First-principles data

Crystal	Space group	Case	Theory	Result
Ge2Si2Sr3Te	I-42m, #121	neutral Te-site vacancy (V_Te)	r2SCAN+rVV10	net magnetic moment of the vacancy supercell relative to the pristine supercell 0.00 μB
B-β cesium tin iodide	-	-	r2SCAN+rVV10	crystal density 4.58 g/cc; energy relative to competing phases 20 meV per atom; atomization energy per atom 2.77 eV atom⁻¹
Ba2InBi2F (barium indium bismuth fluoride)	P42/mcm, #132	-	r2SCAN+rVV10	ΔE_f -1.6 eV atom⁻¹
As2SSe2	Pnma, #62	-	r2SCAN+D4	ΔE_f -0.1 eV atom⁻¹